DFT results

| crystal | theory | result |
|---|---|---|
| hexagonal NbN (10-10) on a ZrB12 (110) substrate | r2SCAN+rVV10 | work of interfacial separation 3.39 J/m2; shortest interatomic distance across the interface 1.49 angstrom; contact potential difference Φ(NbN) − Φ(ZrB12) 0.609 eV |
| F-43m AlP(110) on Fd-3m C(110) | r2SCAN+rVV10 with HSE06 band edges | valence-band edge of AlP above that of C -0.330 eV; conduction-band edge of AlP above that of C -3.37 eV |